Computed values

Ti5Ni3 (P4/mmm), +2.4% biaxial strain in the (001) plane
functional: MEAM (force field)
E(ε) − E(0): 6.784 meV atom⁻¹
mean in-plane stress σ_∥ (positive = tensile): 3.150 GPa

Ni3O4 (Cmmm), +3% biaxial strain in the (001) plane
functional: PET-OMAD-S (machine-learned potential)
E(ε) − E(0): 11.99 meV atom⁻¹
mean in-plane stress σ_∥ (positive = tensile): 6.619 GPa

ZnCu2GeTe4 (I-42m), +1.12% shear strain between [001] and [100]
functional: r²SCAN
E(ε) − E(0): 0.383 meV atom⁻¹
shear stress τ: 0.396 GPa

AlZr3O (Cmcm), +1.5% biaxial strain in the (001) plane
functional: SevenNet-l3i5 (machine-learned potential)
E(ε) − E(0): 5.722 meV atom⁻¹
mean in-plane stress σ_∥ (positive = tensile): 3.460 GPa

CoRuAcO6 (P312), -3% biaxial strain in the (10-10) plane, other dimensions held
functional: PET-OMat-S (machine-learned potential)
E(ε) − E(0): 21.84 meV atom⁻¹
mean in-plane stress σ_∥ (positive = tensile): -9.099 GPa

Cu2GaAlO4 (P-3m1), +1.6% biaxial strain in the (0001) plane, other dimensions held
functional: r²SCAN
E(ε) − E(0): 5.607 meV atom⁻¹
mean in-plane stress σ_∥ (positive = tensile): 5.587 GPa

CaSb (P63/mmc), +1.5% biaxial strain in the (0001) plane
functional: GGA-PBEsol
remark: doubtful: the k-mesh, or the interpolation on it, may be too coarse
E(ε) − E(0): 3.914 meV atom⁻¹
mean in-plane stress σ_∥ (positive = tensile): 1.342 GPa

RuNi3Cu4 (Cmm2), +2.25% shear strain between [010] and [100]
functional: CHGNet 0.3.0 (machine-learned potential)
E(ε) − E(0): 1.565 meV atom⁻¹
shear stress τ: 1.888 GPa

Hf2Co6B (Fm-3m), +1.5% biaxial strain in the (001) plane, other dimensions held
functional: GGA-PBEsol
E(ε) − E(0): 7.175 meV atom⁻¹
mean in-plane stress σ_∥ (positive = tensile): 6.905 GPa

NbLi3S2Se2 (Cmm2), +0.8% biaxial strain in the (100) plane
functional: r²SCAN
E(ε) − E(0): 0.191 meV atom⁻¹
mean in-plane stress σ_∥ (positive = tensile): 0.187 GPa

AgC2N3 (Pnma), +3% biaxial strain in the (001) plane, other dimensions held
functional: GGA-PBEsol
E(ε) − E(0): 0.747 meV atom⁻¹
mean in-plane stress σ_∥ (positive = tensile): 0.453 GPa

Ge7Si (P-4m2), -2.4% biaxial strain in the (001) plane, other dimensions held
functional: GGA-PBEsol
E(ε) − E(0): 14.61 meV atom⁻¹
mean in-plane stress σ_∥ (positive = tensile): -4.559 GPa